Li3CeSb2 (P-3m1)
functional: r2SCAN meta-GGA
remark: may be too low, without LO-TO splitting
highest phonon frequency ω_max: 386 cm-1

MgGa2O4 (P4122)
functional: r2SCAN meta-GGA
one-dimensional rms displacement of Mg atoms at 298 K: 0.066 Å
one-dimensional rms displacement of Ga atoms at 298 K: 0.058 Å
one-dimensional rms displacement of O atoms at 298 K: 0.065 Å

Sr2ZnSi2O7 (P-421m)
functional: r2SCAN meta-GGA
largest linear electro-optic coefficient: 0.57 pm/V
maximum electro-optic figure of merit n³r: 2.72 pm/V
maximum n³r/ε with ε along the applied field: 0.31 pm/V

GaIrS3 (P21/m), at 300 K
functional: r2SCAN+rVV10
lattice heat conductivity: 16 W m⁻¹ K⁻¹
isotopically pure lattice thermal conductivity: 17 W m⁻¹ K⁻¹
κ_lat (grain size 100 nm): 7.6 W m⁻¹ K⁻¹
lattice thermal diffusivity: 9.0 mm²/s
isochoric heat capacity Cv: 1.82 MJ/(m³ K)
heat-capacity-weighted anharmonic linewidth (% of frequency): 1.1

KCu(CO3)F (Pmc21)
functional: r2SCAN and HSE06
centre of the most intense infrared absorption band: 1511 cm-1
integrated molar absorption coefficient of the strongest IR band: 940 km/mol
ΣI_IR: 3862 km/mol
maximum polar LO phonon wavenumber: 1592 cm-1

Ti6CN5 (C2/m)
functional: r2SCAN meta-GGA
energy of the highest-frequency phonon mode: 86 meV

BiInS2 (C2/m)
functional: r2SCAN + spin-orbit coupling
remark: The undoped crystal's own electrons and holes change the coefficient by 10 μV/K or more up to 10²⁰ per cm³ at 300 K, up to 10²⁰ at 600 K and up to 10²⁰ at 900 K, and the second set's often at heavier doping and lower temperature too. Those values hang on the overlap, and on giving electrons and holes the same relaxation time. r2SCAN can close a real gap. HSE06 gives these bands no gap
ratio of electrical conductivity to relaxation time along the highest-conductivity axis at 300 K without doping: 62 ×10¹⁸ per Ω m s
ratio of electrical conductivity to relaxation time along the highest-conductivity axis at 600 K without doping: 66 ×10¹⁸ per Ω m s
ratio of electrical conductivity to relaxation time along the highest-conductivity axis at 900 K without doping: 74 ×10¹⁸ per Ω m s
σ/τ (no doping, second principal direction, T = 300 K): 26 ×10¹⁸ per Ω m s
σ/τ (no doping, second principal direction, T = 600 K): 27 ×10¹⁸ per Ω m s
σ/τ (no doping, second principal direction, T = 900 K): 28 ×10¹⁸ per Ω m s

Mn5CrO12 (C2/m)
functional: r2SCAN+U+rVV10
highest phonon frequency ω_max: 693 cm-1
highest LO phonon frequency at Γ: 689 cm-1
average phonon frequency ⟨ω⟩: 440 cm-1
θ_D (from mean phonon frequency): 843 K
largest phonon band gap: 0 cm-1
ZPVE: 81.8 meV/atom

Ni5O8 (R-3m)
functional: r2SCAN+U
c_V(298 K): 0.531 J g⁻¹ K⁻¹

HgAsP (R3m), p-type conduction
functional: r2SCAN + spin-orbit coupling
remark: The undoped crystal's own electrons and holes change the coefficient by 10 μV/K or more up to 10¹⁸ per cm³ at 600 K and up to 10¹⁹ at 900 K, and the second set's often at heavier doping and lower temperature too. Those values, of which some even have their sign reversed, hang on the gap, and on giving electrons and holes the same relaxation time. r2SCAN usually makes a gap too narrow. HSE06 gives these bands a gap of 0.70 eV
thermopower at 900 K for a doping level of 1e+18 cm⁻³: -84 μV K⁻¹
thermopower at 900 K for a doping level of 1e+19 cm⁻³: 193 μV K⁻¹
thermopower at 900 K for a doping level of 1e+20 cm⁻³: 240 μV K⁻¹
thermopower at 900 K for a doping level of 1e+21 cm⁻³: 80 μV K⁻¹

Ba3Ga2N4 (Pnna), p-type conduction
functional: r2SCAN + spin-orbit coupling
thermopower at 600 K for a doping level of 1e+18 cm⁻³: 760 μV K⁻¹
thermopower at 600 K for a doping level of 1e+19 cm⁻³: 561 μV K⁻¹
thermopower at 600 K for a doping level of 1e+20 cm⁻³: 364 μV K⁻¹
thermopower at 600 K for a doping level of 1e+21 cm⁻³: 172 μV K⁻¹

barium zinc oxide (P3121), p-type conduction
functional: r2SCAN + spin-orbit coupling
thermopower at 900 K for a doping level of 1e+18 cm⁻³: 851 μV K⁻¹
thermopower at 900 K for a doping level of 1e+19 cm⁻³: 653 μV K⁻¹
thermopower at 900 K for a doping level of 1e+20 cm⁻³: 455 μV K⁻¹
thermopower at 900 K for a doping level of 1e+21 cm⁻³: 260 μV K⁻¹